Calculated properties

The Ge_Y–Va_O pair in cubic Y2O3 (charge 0, spin 1/2, on the Y site with 6 O at a mean 2.28 Å, about C1 symmetry, nucleus: O with 1 Ge at 1.92 Å and 3 Y at 2.31 to 2.44 Å, 1.92 Å from the atom with the most spin) was studied in r2SCAN on HSE06 geometries (remark: this charge is never the stable one; in a test radical the isotropic part was over 25% off the all-electron value), where its isotropic ¹⁷O hyperfine coupling a equals -18.9 MHz and its axial ¹⁷O hyperfine coupling b (A∥ = a + 2b) equals -7.85 MHz. Within DD-PBE0 on r2SCAN geometries, a single interstitial Rh atom in a-SiBCN:H with 8% H (ground-state site in each structural model, averaged over models) (remark: not checked against measurements; the glass is a bond-switching model; the guest binds to a flaw of the glass in some cells; charge or spin leaves the guest in some cells) is found to have a transition level above valence band (+1/-1) of 2.36 eV. Within ωB97M-V//r2SCAN+rVV10, the reaction Hf(NMe2)3* + F* → Hf vacancy + HfF(NMe2)3(g) at a top Hf atom (originally bonded to 6 F) on HfOF2 in amorphous form (A = 1.39 nm² per surface cell) (remark: not checked against measurements; one site of one small amorphous model) is found to have a desorption energy of the etch product of 4.10 eV. a 6-atom bismuth cluster supported on bare β-Si3N4(0001) (lowest-energy structure found, unreacted with the surface) was studied in HSE06+D3(BJ)//r2SCAN+rVV10 (remark: the same calculation in r2SCAN+rVV10 missed its lab check; a larger cell may hold a lower, longer shape; the surface is metastable, as it has a lower form), where its binding energy per atom against isolated adatoms (positive if bound) equals 0.91 eV, its binding energy per atom against free atoms (positive if bound) equals 3.95 eV and its energy to split into adsorbed clusters of 4 and 2 atoms equals 0.59 eV. N_O in O4 Si1 Zr1 (I41/amd, tetragonal) (μ_tot(q = 0) = 1 μB, μ_tot(q = -1) = 0 μB) was studied in DFT (r2SCAN) (remark: this method missed its lab check), where its transition level above valence band (0/-1) equals 1.69 eV and its transition level below conduction band (0/-1) equals 3.54 eV. the reaction HCOOH* → HCO* + OH* on Mo(321) precovered with 2.4 (Cp) per nm² (1.67 nm² cell) was studied in RPBE//rev-vdW-DF2 (remark: the layer has a lower arrangement that the search missed), where its activation barrier from the adsorbed reactant equals 0.02 eV. Within PBEsol on HSE06 geometries, Tc on Mg's site in MgO (Fm-3m) (charge 0, spin 1/2, about D4h symmetry, nucleus: Tc with 6 O at 2.15 to 2.21 Å, part of the defect and with the most spin) (remark: not checked against measurements) is found to have a quadrupole coupling eQVzz/h of ⁹⁹Tc of 45.2 MHz. An O atom (bonded to Ru; one of 3 alike) of intact adsorbed RuO4 on fluorinated wurtzite ZnO(10-10), with 11.9 F per nm² (coverage 0.75 per nm²) was studied in r2SCAN ΔSCF on r2SCAN+rVV10 geometries (remark: its lab check passed, but had no case like this; the surface is metastable, as it has a lower form), where its initial-state part of the O 1s shift (relative to the substrate's own line) equals 1.95 eV. wurtzite-structure Zn0.67Mg0.33O with 4.17% cation-site occupancy by hafnium and 4.17% charge-compensating metal-site vacancies (no applied stress, one quasirandom Zn28Mg16Hf2O48 supercell, lowest-energy route found for polarity inversion of 48 f.u., path unconstrained) was studied in r2SCAN+rVV10, where its volume per cation site (at the transition state) equals 22.88 Å³, its c/a ratio (at the transition state) equals 1.361 and its theoretical band gap (at the transition state) equals 2.29 eV. Within DFT (r2SCAN), a Zn atom (bonded to 4 O; 2.41 Å from the defect) at an O vacancy (charge +2; the missing O was bonded to 4 Zn; nearest metals Zn at 2.1 Å, Zn at 2.4 Å, Zn at 2.5 Å, Zn at 3.1 Å and Zn at 3.2 Å) in amorphous indium-zinc oxide (1:5 In:Zn) (remark: such values missed their lab check; a learned potential made the glass; includes a lasting rearrangement of the glass) is found to have a quadrupole coupling C_Q of ⁶⁷Zn of 40.6 MHz and a field-gradient asymmetry η of 0.43. a free-standing (112) film of 8 cation layers cut from tetragonal (P42/nmc) Hf0.5Zr0.5O2 (indexed on a 3.6 × 3.6 × 5.2 Å cell, Hf and Zr in alternate planes, with 3 HCl taken up on each face per 37 Å² cell) was studied in r2SCAN+rVV10 (remark: not checked against measurements; it may have no barrier to the lower form; sensitive to the arrangement of H; only metastable), where its mean cation Bader charge in cation layer 7 (counted from the face with the higher vacuum level) equals 2.66 e and its mean cation Bader charge in cation layer 8 (counted from the face with the higher vacuum level) equals 2.63 e. Within HSE06 ΔSCF on r2SCAN+rVV10 geometries, a surface Hf atom (bonded to 5 O and F, and to N of the adsorbate; 3.4 Å below the adsorbate-free surface's top heavy atom) beside intact adsorbed trisilylamine on F-terminated amorphous HfO2 (6.7 F nm⁻²) (adsorbed at an areal density of 0.84/nm²) (remark: its lab check passed, but had no case like this; one small patch, and a learned potential made the glass; the surface is metastable, as it has a lower form; its calibration, in a metal, may not carry over; less sure for a transition metal in a compound) is found to have a core-level Hf 4f7/2 binding energy (from the vacuum level of the adsorbate-free surface, calibrated to one measured line) of 22.39 eV. The reaction C2H5* → H* + C2H4(g) (β-hydride elimination; the group's β H atom goes to a surface As atom that is bonded to its site) at a threefold atom at the trench's edge and the dimer atom that it bears (In-C2H5 and bare As) on β2 phase of the otherwise clean InAs(001)-(2×4) surface (lateral cell area of 2.96 nm²) was studied in r2SCAN+rVV10 (remark: not checked against measurements), where its reaction energy (to the separated products) equals 1.13 eV, its reaction energy (to the adsorbed products, before desorption) equals 0.83 eV and its desorption energy of the gaseous product equals 0.30 eV. Within r2SCAN with HSE06 band edges, Sc_Al in luzonite-type Ga3AlAs4 (ordered phase of the alloy) is found to have an only stable charge of 0.00 e. the reaction SiH2I2* → SiHI2* + H* on Si-terminated IrSi(011) (axes b < a < c) precovered with 4.4 PF3 per nm² (1.57 nm² cell) was studied in rev-vdW-DF2 (remark: this method missed its lab check on clean surfaces' barriers; an adsorbed state may be short-lived; the barrier may be too low, as DFT didn't follow the whole path), where its reverse activation barrier from the separately adsorbed products equals 1.39 eV. Fe_B in B1 N1 (F-43m, cubic) (N↑ − N↓ equivalent to 0 μB at q = +1 and 1 μB at q = 0, higher-lying local minimum at q = 0) was studied in HISS (remark: a lower electronic state was found; such barriers missed their lab check, and real ones can be far lower), where its classical capture barrier from the configuration-coordinate curves (hole capture at charge 0) equals 0.95 eV and its Marcus capture barrier (hole capture at charge 0) equals 0.82 eV.